Calculated properties

Within DFT (r2SCAN), HfSi$_2$ (space group Fddd) is found to have a density of 8.12 g/cm³, an energy above competing phases of 88 meV/atom, a cohesive energy of 5.72 eV/atom and a states at Fermi level of 0.29 per eV per atom. Experiment gives HfSi2 (Cmcm) a density of 8 g/cm³.